Simulation summary

ordered NaSe$_{0.5}$S$_{0.5}$ (P6$_{3}$mc)
functional: OFR2
electron effective mass: 0.40 electron masses

BiF$_{6}$NiRb (P3)
functional: PBEsol
remark: doubtful
electron effective mass: 5.87 electron masses

Ag$_{4}$CuRh (Pmmm)
functional: r2SCAN
density of states within about 0.2 eV of the Fermi level: 0.453 states/eV per atom
spin polarisation near the Fermi level: -33.19 %
shear modulus (Hill average): 36.62 GPa
Young's modulus (Hill average): 100.3 GPa
largest spin moment on one atom: 0.738 μB
Poisson's ratio (Hill average): 0.369

C$_{6}$NbTa$_{3}$V$_{2}$ (P3m1)
functional: PET-OMAD-S (machine-learned potential)
bulk modulus: 296 GPa